1. clean copper (111) surface, ordered monolayer of the phosphonic acid C4H11O3P (R-PO(OH)2 → RPO3H* + ½ H2, R = butyl), coverage 5.21 molecules nm⁻², 2 per surface cell: r²SCAN+rVV10 on rev-vdW-DF2 geometries (remark: not checked against measurements) ΔE_rxn per molecule (vs uncoated surface + gas, negative if favourable) -1.86 eV, work function of the surface without the monolayer 4.95 eV
2. clean (111) facet of Cu2O, ordered monolayer of the thiol C4H10S (R-SH → RS* + H*, R = butyl, H* on a surface anion), coverage 4.84 molecules nm⁻², 3 per surface cell: optB88-vdW on rev-vdW-DF2 geometries (remark: not checked against measurements; a non-stoichiometric surface may be more stable; the molecules pull a cation off the surface, and may etch it) ΔE_rxn per molecule (vs uncoated surface + gas, negative if favourable) -2.09 eV
3. alpha-phase Al2O3 with a clean exposed (0001) plane, ordered monolayer of the sulfonic acid C4H10O3S (R-SO3H → RSO3* + H*, R = butyl, H* on a surface anion), coverage 5.11 molecules nm⁻², 1 per surface cell: BEEF-vdW on rev-vdW-DF2 geometries (remark: not checked against measurements) ΔE_rxn per molecule (vs uncoated surface + gas, negative if favourable) -2.14 eV
4. clean ruthenium (0001) surface, ordered monolayer of the thiol C8H18S (R-SH → RS* + ½ H2, R = octyl), coverage 5.29 molecules nm⁻², 1 per surface cell: r²SCAN+rVV10 on rev-vdW-DF2 geometries (remark: not checked against measurements) ΔE_rxn per molecule (vs uncoated surface + gas, negative if favourable) -2.87 eV, work function of the surface without the monolayer 5.17 eV
5. pristine (001) facet of monoclinic-phase HfO2, ordered monolayer of the carboxylic acid C7H6O2 (R-COOH → RCOO* + H*, R = phenyl, H* on a surface anion), coverage 2.53 molecules nm⁻², 2 per surface cell: rev-vdW-DF2 (remark: not checked against measurements; includes a rearrangement of the surface) ΔE_rxn per molecule (vs uncoated surface + gas, negative if favourable) -2.90 eV, reaction energy per unit area relative to the uncoated surface and gas-phase molecules (negative = favorable) -7.3 eV/nm²
6. H–Si(100)-2×1 (two H per dimer, one on each Si), ordered monolayer of the alkyne C6H10 (Si-H* + R-C≡CH → Si-CH=CHR*, R = butyl), coverage 3.38 molecules nm⁻², 2 per surface cell: BEEF-vdW on rev-vdW-DF2 geometries (remark: not checked against measurements) ΔE_rxn per molecule (vs uncoated surface + gas, negative if favourable) -2.09 eV
7. clean (100) facet of TiN, ordered monolayer of the phosphonic acid C2H7O3P (R-PO(OH)2 → RPO3H* + ½ H2, R = ethyl), coverage 3.74 molecules nm⁻², 1 per surface cell: r²SCAN+rVV10 on rev-vdW-DF2 geometries (remark: not checked against measurements) ΔE_rxn per molecule (vs uncoated surface + gas, negative if favourable) -3.50 eV, work function of the surface without the monolayer 2.80 eV
8. clean cobalt (0001) surface, ordered monolayer of the carboxylic acid C3H6O2 (R-COOH → RCOO* + ½ H2, R = ethyl), coverage 4.76 molecules nm⁻², 1 per surface cell: rev-vdW-DF2 (remark: not checked against measurements) ΔE_rxn per molecule (vs uncoated surface + gas, negative if favourable) -1.18 eV, reaction energy per unit area relative to the uncoated surface and gas-phase molecules (negative = favorable) -5.6 eV/nm², work function of the surface without the monolayer 5.23 eV
9. clean (101) facet of anatase-phase TiO2, ordered monolayer of the phosphonic acid C12H11O3P (R-PO(OH)2 → RPO3H* + H*, R = biphenyl-4-yl, H* on a surface anion), coverage 2.58 molecules nm⁻², 1 per surface cell: optB88-vdW on rev-vdW-DF2 geometries (remark: not checked against measurements) ΔE_rxn per molecule (vs uncoated surface + gas, negative if favourable) -3.04 eV
10. clean molybdenum (110) surface, ordered monolayer of the carboxylic acid C5H10O2 (R-COOH → RCOO* + ½ H2, R = butyl), coverage 4.77 molecules nm⁻², 1 per surface cell: rev-vdW-DF2 (remark: not checked against measurements; a carboxylate has bent over, and binds through its carbon too) ΔE_rxn per molecule (vs uncoated surface + gas, negative if favourable) -2.55 eV, reaction energy per unit area relative to the uncoated surface and gas-phase molecules (negative = favorable) -12.1 eV/nm²
11. clean tungsten (110) surface, ordered monolayer of the phosphonic acid C18H39O3P (R-PO(OH)2 → RPO3* + H2, R = octadecyl), coverage 4.72 molecules nm⁻², 1 per surface cell: r²SCAN+rVV10 on rev-vdW-DF2 geometries (remark: not checked against measurements) ΔE_rxn per molecule (vs uncoated surface + gas, negative if favourable) -5.07 eV, work function of the surface without the monolayer 5.02 eV
12. pristine (001) facet of monoclinic-phase WO3, ordered monolayer of the carboxylic acid C13H26O2 (R-COOH → RCOO* + H*, R = dodecyl, H* on a surface anion), coverage 3.69 molecules nm⁻², 2 per surface cell: rev-vdW-DF2 (remark: not checked against measurements; protons moved, so the layer isn't quite the equation's product) ΔE_rxn per molecule (vs uncoated surface + gas, negative if favourable) -2.22 eV, reaction energy per unit area relative to the uncoated surface and gas-phase molecules (negative = favorable) -8.2 eV/nm²
13. clean silver (111) surface, ordered monolayer of the thiol C11H24S (R-SH → RS* + ½ H2, R = undecyl), coverage 3.97 molecules nm⁻², 2 per surface cell: r²SCAN+rVV10 on rev-vdW-DF2 geometries (remark: not checked against measurements; without the metal adatoms that real thiolates bind) ΔE_rxn per molecule (vs uncoated surface + gas, negative if favourable) -1.73 eV